DFT-r2SCAN run on Ga₂V₂Ti₄Ge₄C₃ [C2/c] finished: magnetic moment per atom = 0.0 μB/atom
DFT-PBEsol run on GaLa₂Se [Cmcm] finished: atomic volume = 28 Å^3/atom
DFT-HSE06 run on SnP₄O₁₁ [C2/m] finished: calculated E_g^dir = 5.64 eV, calculated band-gap energy (incl. SOC) = 5.57 eV
HSEsol run on Bi₇AgK₂₄Cl₄₈ [P1̄] finished: calculated band-gap energy (incl. SOC) = 1.14 eV, mass density = 2.81 g/cm³, formation energy with respect to competing phases = 14 meV atom⁻¹
HSE06+D3 run on Ga₅AgTe₈ [P4̄2m] finished: calculated E_g^dir = 1.06 eV, calculated band-gap energy (incl. SOC) = 0.84 eV, mass density = 5.98 g/cm³, formation energy with respect to competing phases = 5 meV atom⁻¹
r2SCAN+U+rVV10 run on CrH₃F₆ (31̄2̄1) surface [R3̄] (remark: may be polar) finished: surface energy γ = 0.6 J m-2
vdW-DF-cx run on NiPd2Te4 [P3m1] finished: E_f = -0.3 eV per atom
r2SCAN+rVV10 run on Ge₂As₂S₆ClF (0001) surface [P3] finished: semilocal EA = 3.77 eV, semilocal ionisation potential IP = E_vac − E_V = 6.40 eV
r2SCAN+rVV10 run on IrSiTe (1 0 1) surface [C2/c] finished: surface energy γ = 1.4 J m-2
r2SCAN+rVV10 run on Zr₂CsOTe₂ [P4/mmm] finished: surface energy of the most stable facet and termination = 0.36 J m-2, work function ϕ of the energetically favoured termination of the easiest-to-form crystal face = 1.20 eV
evGW0 run on SrIn2P2 [P63/mmc] finished: calculated bandgap energy = 1.2 eV
DFT-HSE06 run on NiMg₄Cu₄O₉ [C2/m] finished: maximum atomic magnetic moment μ_max = 1.68 μ_B, FM stabilisation energy against the most favourable competing order = -74 meV per magnetic atom